DFT results

Calculations on a substitutional C atom in the top layer of Pd(100) (off-site relaxation of C) with rev-vdW-DF2 yield a C z-coordinate relative to the top atoms of the clean slab (positive towards vacuum) of 0.07 Å, a distance of C from the ideal lattice position of 2.17 Å, a shortest d(C–Pd) of 1.91 Å, a net Bader charge of C of -0.24 e and a Δr_max (host atoms) of 0.22 Å.